Calculated properties

With GFN1-xTB (tight binding), we obtain for tetragonal CSi7 (P-4m2, #115) a DOS near E_F (about ±0.4 eV) of 0.094 states/eV per atom.

Calculations on monoclinic Ge3Si4C3 (Cm, #8) with HSE12 yield a DOS near E_F (about ±0.4 eV) of 0.070 states/eV per atom.

With r2SCAN, we obtain for a neutral Hf-on-Ti antisite in HfWTi2O8 (Cmmm) (24-atom cell) a DOS near E_F (about ±0.4 eV) of 0.498 states/eV per atom.

Calculations on a neutral hafnium vacancy defect (site 1 of 3) in trigonal Hf3Pt2S3Se7 (P3m1, #156) (45 atoms per supercell) with rev-vdW-DF2 yield a DOS near E_F (about ±0.4 eV) of 0.283 states/eV per atom.

With HSE06, we obtain for Nb substituting for Ti in TiVRu (I4mm) (1 in 9) a DOS near E_F (about ±0.4 eV) of 0.334 states/eV per atom.

Calculations on hexagonal Co6HfGe4 (P-6m2, #187) with WC yield a DOS near E_F (about ±0.4 eV) of 0.813 states/eV per atom.

Calculations on VMoPt14 (P4/mmm) with HISS yield a DOS near E_F (about ±0.4 eV) of 0.519 states/eV per atom, an electron spin polarization in an energy window around E_F of -21.06 % and a largest atomic spin magnetic moment of 2.026 Bohr magnetons.

With SG4, we obtain for a neutral aluminum antisite on the hafnium site in tetragonal Hf2PdNi3Al2 (P-4m2, #115) (32 atoms per supercell) a DOS near E_F (about ±0.4 eV) of 0.599 states/eV per atom.

Calculations on a substitutional oxygen impurity at the carbon site in tetragonal Y2MnAuC (P4/mmm, #123) (1 of 6 replaced) with PBEsol yield a DOS near E_F (about ±0.4 eV) of 0.702 states/eV per atom, a net spin magnetic moment per cell of 0.001 Bohr magnetons and a largest atomic spin magnetic moment of 2.238 Bohr magnetons.

Calculations on a neutral ruthenium antisite on the aluminum site (8-fold site) in tetragonal RuFe2Al3 (P4/mmm, #123) (24 atoms per supercell) with HSE12s yield a DOS near E_F (about ±0.4 eV) of 0.287 states/eV per atom, an electron spin polarization in an energy window around E_F of -19.04 %, a net spin magnetic moment per cell of 24.11 Bohr magnetons and a largest atomic spin magnetic moment of 3.019 Bohr magnetons.

With HSE06, we obtain for a substitutional iridium impurity at the cobalt site in cubic MgTaRuCo (F-43m, #216) (1 of 8 replaced) a DOS near E_F (about ±0.4 eV) of 0.112 states/eV per atom.

Calculations on a neutral silver vacancy defect in orthorhombic AgNiPtO4 (Imma, #74) (28 atoms per supercell) with HSE06 yield a DOS near E_F (about ±0.4 eV) of 0.162 states/eV per atom, an electron spin polarization in an energy window around E_F of 77.05 %, a net spin magnetic moment per cell of 3 Bohr magnetons and a largest atomic spin magnetic moment of 1.068 Bohr magnetons.

Calculations on the neutral gold self-interstitial in tetragonal BaAuIn3 (I4mm, #107) (25 atoms per supercell) with PBEsol yield a DOS near E_F (about ±0.4 eV) of 0.389 states/eV per atom.

With HSE06, we obtain for a neutral La vacancy (next to 7 Sn) in La4AlSn3 (Pmm2) (32-atom cell) a DOS near E_F (about ±0.4 eV) of 0.652 states/eV per atom.

With r2SCAN, we obtain for cubic Fe3AuN (Pm-3m, #221) a DOS near E_F (about ±0.4 eV) of 0.622 states/eV per atom, an electron spin polarization in an energy window around E_F of -74.32 % and a largest atomic spin magnetic moment of 2.754 Bohr magnetons.

Calculations on the neutral lithium self-interstitial in trigonal CsLiHgF6 (P312, #149) (27 atoms per supercell) with HSE06 (remark: doubtful: the cells may differ in a second way, such as a distortion that only some of them made, so their differences needn't come from the stated change) yield a DOS near E_F (about ±0.4 eV) of 0.296 states/eV per atom.